Crystal  Space group  Functional  net magnetization [μB/atom]
VSnO2  R-3m  r²SCAN  0.48